monoclinic Cu2SSeTeZr (C2/m, No. 12) was studied in r²SCAN, where its mean longitudinal optical phonon energy equals 25 meV. orpiment (As2S3) (P21/c, No. 14) was studied in r2SCAN+rVV10 and r2SCAN, where its mean longitudinal optical phonon energy equals 33 meV. alpha-BiBr (C2/m) was studied in r2SCAN+rVV10 and r2SCAN, where its mean longitudinal optical phonon energy equals 13 meV. tetragonal CsNaS (P4/nmm, No. 129) was studied in r2SCAN+rVV10 and r2SCAN, where its mean longitudinal optical phonon energy equals 26 meV. Within r²SCAN, Cu2ZnHfS4 (I-42m) is found to have a mean longitudinal optical phonon energy of 35 meV. tetragonal Cu6NbS8Ta (P-4m2, No. 115) was studied in r²SCAN, where its mean longitudinal optical phonon energy equals 50 meV. Within r2SCAN+rVV10 and r2SCAN, tetragonal Hf2La2O5Te2 (I4/mmm, No. 139) is found to have a mean longitudinal optical phonon energy of 52 meV. Within r2SCAN+rVV10 and r2SCAN, CuAu-I ordered In0.5Ga0.5As (P-4m2, No. 115) is found to have a mean longitudinal optical phonon energy of 31 meV. triclinic Ba3O6W (P-1, No. 2) was studied in r²SCAN, where its mean longitudinal optical phonon energy equals 58 meV. Within r2SCAN+rVV10 and r2SCAN, orthorhombic CaO3Sn2 (Pnma, No. 62) is found to have a mean longitudinal optical phonon energy of 62 meV. Within r²SCAN, monoclinic Bi2O5Sr2 (P21/c, No. 14) is found to have a mean longitudinal optical phonon energy of 47 meV. antifluorite Be2C was studied in r²SCAN, where its mean longitudinal optical phonon energy equals 118 meV. Within r²SCAN, BiAsO4 (I41/a) is found to have a mean longitudinal optical phonon energy of 50 meV. Within r²SCAN, cubic Sc2O3 (Ia-3) is found to have a mean longitudinal optical phonon energy of 86 meV. Ba2Ca2As2O (I4/mmm) was studied in r2SCAN+rVV10 and r2SCAN, where its mean longitudinal optical phonon energy equals 28 meV. cubic AsAuCa2 (Fm-3m, No. 225) was studied in r²SCAN, where its mean longitudinal optical phonon energy equals 22 meV. TiSn2O6 (P42/mnm) was studied in r²SCAN, where its mean longitudinal optical phonon energy equals 81 meV. LaTaO4 (P2/c) was studied in r²SCAN, where its mean longitudinal optical phonon energy equals 68 meV. Within r²SCAN, Al2CO (P-4m2) is found to have a mean longitudinal optical phonon energy of 90 meV. Within r²SCAN, triclinic ordered Hf0.875Zr0.125O2 (P-1, No. 2) is found to have a mean longitudinal optical phonon energy of 80 meV. orthorhombic RuSi2 (Cmce, No. 64) was studied in r²SCAN, where its mean longitudinal optical phonon energy equals 52 meV. Within r2SCAN+rVV10 and r2SCAN, monoclinic Li2Se3Sn (Cc, No. 9) is found to have a mean longitudinal optical phonon energy of 30 meV. Within r2SCAN+rVV10 and r2SCAN, trigonal S (P3221, No. 154) is found to have a mean longitudinal optical phonon energy of 24 meV. Within r²SCAN, CaCd2P2 (P-3m1) is found to have a mean longitudinal optical phonon energy of 36 meV.